Simulation summary

BaSrCaAg3O6 (space group Cm) by HSE => aggregate shear-wave velocity VS 2.253 km/s, elastic Debye temperature θD 304.5 K